- triclinic Zr2N2O [P1, triclinic], -4.5% uniaxial strain along [001]: HSE06@PBE computed band gap 3.13 eV
- rhombohedral TaTiSi2 [R-3m, rhombohedral]: MACE-MPA-0 (machine-learned potential) energy of formation -0.30 eV per atom